DFT results

## rhombohedral W₃Mo₃Nb₂Ta₄ in #166, 1 + 1 superlattice
HSE06 hybrid DFT results
DOS within ~0.4 eV of EF: 0.466 states/eV per atom

## trigonal MnAsTe₂ in #164, 3 + 3 superlattice
r2SCAN meta-GGA results
DOS within ~0.4 eV of EF: 0.417 states/eV per atom
spin polarisation near the Fermi level: -1.75 %
maximum atom-resolved spin moment: 4.308 μ_B

## rhombohedral Nb₂Ta₂C₃ in #160, 4 + 4 superlattice
r2SCAN meta-GGA results
DOS within ~0.4 eV of EF: 0.276 states/eV per atom

## orthorhombic AgTi₂Zr₂ in #67, 2 + 2 superlattice
r2SCAN meta-GGA results
remark: doubtful: the cells may differ in a second way, such as a distortion that only some of them made, so their differences needn't come from the stated change
DOS within ~0.4 eV of EF: 1.004 states/eV per atom

## cubic Cu₃Cr in #221
DFT (PBEsol) results
remark: not the ground state; doubtful
DOS within ~0.4 eV of EF: 2.181 states/eV per atom
spin polarisation near the Fermi level: 5.05 %

## ScCuSi in P63/mmc
rSCAN results
DOS within ~0.4 eV of EF: 0.423 states/eV per atom

## tetragonal Lu₂BaO₂ in #139
r2SCAN meta-GGA results
DOS within ~0.4 eV of EF: 0.449 states/eV per atom

## SnSi2Ge2C in Pm, 1 + 1 superlattice
DFT (PBEsol) results
remark: doubtful: differences from other cells or methods may come from unequal k-meshes, smearings or other settings
DOS within ~0.4 eV of EF: 0.153 states/eV per atom